With PBEsol, we obtain for Ta substituting for Hf in tetragonal SrHfO3 (I4/mcm) (12.5% Ta) (remark: doubtful) a total magnetic moment per cell of 0.261 μ_B and a largest atomic spin magnetic moment of 0.069 μ_B. With r2SCAN, we obtain for Li substituting for Ga in Ca2Pt2Ga (P-1) (1 in 6) a lattice parameter along the a axis of 5.645 Å, a b-axis length of 5.674 Å, a cell length c of 7.814 Å, an average distance from the dopant site to its 4 nearest neighbors of 2.591 Å and a volume change per atom of 0.284 %. Calculations on cubic VNbF₆ (Fm3̄m) with r2SCAN (remark: not the ground state; doubtful: the run may have ended in a false, metastable or unconverged electronic or spin state) yield a near-Fermi-level density of states (DOS, window half-width ≈ 0.4 eV) of 0.628 states/eV per atom and a spin polarization around the Fermi energy of -59.33 %. Calculations on orthorhombic In₅Au₃Sb (Imm2) with PBEsol yield a lowest optical phonon frequency at Γ (imaginary shown as negative) of 40.19 cm-1. With HSE06, we obtain for Hf substituting for Ti in rhombohedral Ta₂NbTi₂C₅ (R3̄m) (1 out of 8) (remark: doubtful: it includes the strain energy of another functional's geometry) a substitution energy E_sub of 0.16 eV. With r²SCAN+SOC, we obtain for a neutral F interstitial in MgHgZnSe3 (P3m1) (24-atom cell, from the pure elements) an E_form of -2.79 eV. With r2SCAN, we obtain for Zn substituting for Bi in tetragonal bismuth oxyselenide (I4/mmm) (1 out of 10) a lattice parameter along the a axis of 3.870 Å, a cell length c of 12.36 Å, an average distance from the dopant site to its 4 nearest neighbors of 2.027 Å and a volume change per atom of -0.565 %. With MACE-MPA-0 (machine-learned potential), we obtain for the (001) surface of Rh2Ni (Pmmn) (15.5 Å film) a surface energy per unit area of 2.34 J m⁻².